First-principles data

With r2SCAN+D3(BJ), we obtain for yttrium chloride (YCl3) in R-3 (under an applied pressure of 1 GPa) a calculated electronic band gap of 4.98 eV.

With PBE, we obtain for AuCu3Sn4 in P2/m (under an applied pressure of 1.5 GPa) a calculated electronic band gap of 0.00 eV.